Simulation summary

formula	symmetry	method	average distance from Te to its 12 nearest neighbors [Å]	average distance from Se to its 12 nearest neighbors [Å]
Pd₈SeTe	C2	r2SCAN meta-GGA	2.848	2.869